NaLiTa2O6 (sodium lithium tantalum oxide) [Immm]
functional: DFT-r2SCAN
net magnetic moment: 0.00 μB per atom

Nb-Re-Ru compound Nb4ReRu3 [Im-3m]
functional: DFT-PBE
net magnetic moment: 0.00 μB per atom

Hf4In3 [P6/mmm]
functional: DFT-r2SCAN
volume: 21.5 Å³ per atom

GdVO4 [I41/amd]
functional: r²SCAN+rVV10
net magnetic moment: 0.00 μB per atom

RbFe(CN)3 [R3m]
functional: DFT-r2SCAN
formation energy: -0.18 eV per atom

SrCa2H4Te [P4/mmm]
functional: DFT-HSE06
computed band gap: 1.08 eV

Ac4NiPdO8 (actinium nickel palladium oxide) [Cmmm]
functional: r²SCAN+U
net magnetic moment: 0.00 μB per atom

Ca5La4C (calcium lanthanum carbide) [R3m]
functional: DFT-PBE
formation energy: -0.01 eV per atom

Hg7Te3 (mercury telluride) [Cmc2_1], treated as non-magnetic
functional: DFT-r2SCAN
formation energy: -0.09 eV per atom

Th2Ni17 [R-3m]
functional: DFT-r2SCAN
largest atomic moment: 0.59 μB
magnetisation: 0.35 T
size of the spin polarisation at Fermi level: 67 %
lead of parallel spins over the best other order: 31 meV per magnetic atom

K3Ta3Si2O13 [P-62m]
functional: r²SCAN+rVV10
bulk modulus: 115 GPa

Tl2CuPS4 [C2]
functional: DFT-r2SCAN
net magnetic moment: 0.00 μB per atom

Bi2MoO6 (bismuth molybdenum oxide) [I-42m]
functional: DFT-HSE06
computed least direct gap: 3.93 eV

CaSm4Ni2B6 (calcium samarium nickel boride) [R-3m], compare: mixture
functional: DFT (LDA)
remark: 4f levels left out
computed band gap in LDA: 0.00 eV

Ti3Ni3ZnSi2 [P-62m]
functional: DFT-r2SCAN
volume: 13.2 Å³ per atom

caesium hexafluorophosphate (CsPF6) [R-3]
functional: r²SCAN0
net magnetic moment: 0.00 μB per atom